Q: What does PBEsol on r2SCAN+rVV10 geometries give for a slab model of the orthorhombic Pca21 HfO2 (111) surface (free-standing, 6 cation layers) (polar axis c, with 1 × (OH⁻ added on the positive face and H⁺ added on the negative face), doped with 1 Al for Hf and 1 interstitial H per 45 Å² cell, dopants in the outermost cation layer at the polarization's positive face) (remark: not checked against measurements)?
A: The Al doping energy ΔE with uptake of corundum Al2O3 and H2O and release of m-HfO2 is -0.437 eV per Al.